DFT results

Compound, Space group, Case, Theory, Remark, CBM depth below vacuum [eV], experiment
CdPTe3, R-3, "sheet, 1 layer", HSE06@PBE, -, 4.0, -
(11-20)-oriented Ga₂NP surface, No. 156, 3.6-Å-thick slab, GGA-PBE, -, 3.1, -
(001)-oriented monoclinic zirconia surface, No. 14, 10.6-Å-thick slab, HSE06@PBE, -, 2.6, ZrO2 (phase not stated): electron affinity 2.07 eV
(010)-oriented monoclinic sodium hydroxide surface, No. 11, 11.8-Å-thick slab, GGA-PBEsol, -, 1.4, -
MoSe₂ (molybdenum diselenide), -, sheet, GGA-PBEsol, -, 3.9, -
Sb2OTe2, C2/m, "sheet, 1 layer", HSE, -, 3.6, -
(001)-oriented PtFeSi₂ surface, No. 4, 4.7-Å-thick slab, WC, doubtful, 5.0, -
(110)-oriented ordered Ga₀.₅Al₀.₅N surface, No. 123, 8.3-Å-thick slab, HSE06@PBE, -, 3.0, -
(100)-oriented GaIn₂N₃ surface, No. 36, 15.6-Å-thick slab, GGA-PBE, -, 4.8, -
GeBiSbTe₄, -, sheet, HSEsol, doubtful, 4.2, -
Sb2O3, Pccn, "(001) surface, 10.8 Å film", HSE, -, 3.1, -
(010)-oriented LiSbSe₂ surface, No. 8, 8.4-Å-thick slab, LDA, -, 4.8, -
Si₃N₄ (silicon nitride), -, "(0001) film, about 7 Å thick, with arsenic in place of the outermost nitrogen", HSE06@PBE, -, 3.9, -
ordered WSe₁.₅Te₀.₅, No. 26, "sheet, 2-layer-thick film", PBE+D3(BJ), doubtful, 4.1, -
(11-20)-oriented SnGeSi surface, No. 156, "slab thickness 8.3 Å, H-passivated", r²SCAN, -, 3.4, -
beta-lead(II) oxide, -, "sheet, 2-layer-thick film", rVV10, "doubtful: the k-points may have missed a band edge, or a crossing of bands", 2.6, -